| compound | system | theory | remark | relative enthalpy at 298 K (vs. separated reactants) [kJ/mol] |
|---|---|---|---|---|
| the reactant complex of the gas-phase reaction Al(CH3CH(CH3)O)(CH3)2 + HOSiH2OSiH2OH → Al(OSiH2OSiH2OH)(CH3)2 + CH3CH(CH3)OH | singlet; second reactant: a molecular model of a pair of neighbouring silanols; surface modeled: silica | r2SCAN-D4//ωB97X-D3(BJ) | not checked against measurements | -116.3 |
| complex of RhCl(CO)<sub>2</sub> with SiH<sub>2</sub>ClCH<sub>2</sub>CHCH<sub>2</sub> formed when Rh(CH<sub>2</sub>CHCH<sub>2</sub>)(CO)<sub>2</sub> and SiH<sub>2</sub>Cl<sub>2</sub> exchange ligands in the gas phase | spin multiplicity 1 | ωB97M-V//ωB97X-D3(BJ) | not checked against measurements | -7.9 |
| reactant complex for gas-phase oxidative addition of HCl to IrCl(CO)₂ to give IrHCl₂(CO)₂ | singlet | PW6B95-D3(BJ)//ωB97X-D3(BJ) | not checked against measurements | -67.3 |
| product complex of the gas-phase reaction Hf(CH3O)3Cp + Si(OH)(CH3)(OSiH3)2 → Hf(OSi(CH3)(OSiH3)2)(CH3O)2Cp + CH3OH | singlet; second reactant: a molecular model of a silanol beside a methyl; surface modeled: a low-k organosilicate | PW6B95-D3(BJ)//ωB97X-D3(BJ) | not checked against measurements | -87.8 |
| the product complex of the gas-phase silylation ZrCl4 + SiH2Cl2 → Zr(SiHCl2)Cl3 + HCl | singlet | PBE0-D3(BJ)//ωB97X-D3(BJ) | not checked against measurements | 148.2 |
| the reactant complex of the gas-phase protolysis MoCl4 + N2H4 → Mo(NH2NH)Cl3 + HCl | triplet | PW6B95-D3(BJ)//ωB97X-D3(BJ) | not checked against measurements | -110.6 |
| reactant-side complex (gas-phase ligand exchange, AlF<sub>3</sub> + Si<sub>2</sub>H<sub>6</sub> → AlHF<sub>2</sub> + SiH<sub>3</sub>SiH<sub>2</sub>F) | spin multiplicity 1 | r2SCAN-D4//ωB97X-D3(BJ) | not checked against measurements | -43.4 |
| reactant complex of the gas-phase ligand exchange Ru(EtCp)2 + AlCl3 → Ru(EtCp)Cl + Al(EtCp)Cl2 | spin multiplicity 1 | ωB97M-V//ωB97X-D3(BJ) | not checked against measurements | -73.9 |
| product complex of the gas-phase reaction CH3CH2SH + Si(OH)3(Si(OH)3) → SiH(OH)3 + Si(OH)3(SCH2CH3) | singlet; second reactant: a molecular model of an oxygen vacancy, which is an Si-Si bond; surface modeled: silica | r2SCAN-D4//ωB97X-D3(BJ) | not checked against measurements | -127.5 |
| ligand-exchange intermediate for Co(CH₂CHCH₂)(CO)₃(g) + AlCl₃(g) → CoCl(CO)₃(g) + Al(CH₂CHCH₂)Cl₂(g) | singlet, with both the old and the new bonds | r2SCAN-D4//ωB97X-D3(BJ) | not checked against measurements | -18.6 |
| product complex (PC) for the abstraction NiCl<sub>2</sub>(g) + H(g) → NiCl(g) + HCl(g) | spin-1/2 state | ωB97M-V//ωB97X-D3(BJ) | not checked against measurements | -164.6 |
| reactant-side complex (gas-phase ligand exchange, MoO<sub>2</sub>F<sub>2</sub> + BH<sub>3</sub> → MoH(O)<sub>2</sub>F + BH<sub>2</sub>F) | spin multiplicity 1 | r2SCAN-D4//ωB97X-D3(BJ) | not checked against measurements | -95.8 |
| reactant complex of the gas-phase ligand exchange Si(CH3)3(N(CH3)2) + BH3 → SiH(CH3)3 + BH2N(CH3)2 | spin multiplicity 1 | r2SCAN-D4//ωB97X-D3(BJ) | not checked against measurements | -144.9 |
| intermediate of the gas-phase protolysis Pt(MeCp)(CH3)3 + HCOOH → Pt(HCOO)(MeCp)(CH3)2 + CH4 | on the singlet surface, old Pt-C bond retained and new H-C bond formed, other reacting bonds absent | ωB97M-V//ωB97X-D3(BJ) | not checked against measurements | 136.3 |
| the reactant complex of the gas-phase reaction CH3CH2OH + cyclo[OSiH2OSiH2] → CH3CH2OSiH2OSiH2OH | singlet; second reactant: a molecular model of a siloxane ring of two Si; surface modeled: silica | PW6B95-D3(BJ)//ωB97X-D3(BJ) | not checked against measurements | -31.1 |
| the product complex of the gas-phase silylation ZrF4 + Si2H6 → Zr(SiH3)F3 + SiH3F | singlet | r2SCAN-D4//ωB97X-D3(BJ) | not checked against measurements | 67.3 |
| precursor complex for the gas-phase TiF<sub>4</sub> + SiCl<sub>2</sub> → Ti(SiCl<sub>2</sub>F)F<sub>3</sub> insertion | spin multiplicity 1 | r2SCAN-D4//ωB97X-D3(BJ) | not checked against measurements | -42.4 |
| reactant complex of the gas-phase reaction HfCp2Cl2 + Si(OH)(CH3)(OSiH3)2 → Hf(OSi(CH3)(OSiH3)2)Cp2Cl + HCl | singlet; second reactant: a molecular model of a silanol beside a methyl; surface modeled: a low-k organosilicate | ωB97M-V//ωB97X-D3(BJ) | not checked against measurements | -43.4 |
| InF<sub>3</sub>···HI precursor complex on the gas-phase protolysis pathway to InF<sub>2</sub>I + HF | spin multiplicity 1 | ωB97M-V//ωB97X-D3(BJ) | not checked against measurements | -48.0 |
| the product complex of the gas-phase reaction CoCp(CO)2 + C6H5OH → Co(OC6H5)(CO)2 + CpH | singlet; second reactant: a molecular model of a phenolic hydroxyl; surface modeled: an oxidised carbon mask, or a resist | r2SCAN-D4//ωB97X-D3(BJ) | not checked against measurements | 92.8 |
| product complex of the gas-phase ligand exchange Al(CH3CH(CH3)O)(CH3)2 + AlH3 → AlH(CH3CH(CH3)O)(CH3) + AlH2(CH3) | spin multiplicity 1 | PW6B95-D3(BJ)//ωB97X-D3(BJ) | not checked against measurements | -195.7 |
| product complex (PC) of Si(OCH<sub>3</sub>)<sub>3</sub>(CH<sub>2</sub>CH<sub>2</sub>CH<sub>3</sub>)(g) + HOSiH<sub>2</sub>OSiH<sub>2</sub>OH(g) → Si(OCH<sub>3</sub>)<sub>2</sub>(CH<sub>2</sub>CH<sub>2</sub>CH<sub>3</sub>)(OSiH<sub>2</sub>OSiH<sub>2</sub>OH)(g) + CH<sub>3</sub>OH(g) | singlet; second reactant: a molecular model of a pair of neighbouring silanols; surface modeled: silica | PW6B95-D3(BJ)//ωB97X-D3(BJ) | not checked against measurements | -75.7 |
| the reactant complex of the gas-phase abstraction Zn(C2H5)2 + CH3 → Zn(CH3CH)(C2H5) + CH4 | doublet | PBE0-D3(BJ)//ωB97X-D3(BJ) | not checked against measurements | -14.4 |
| the product complex of the gas-phase ligand exchange InF3 + AlH(CH3)2 → InHF2 + Al(CH3)2F | singlet | PW6B95-D3(BJ)//ωB97X-D3(BJ) | not checked against measurements | -371.9 |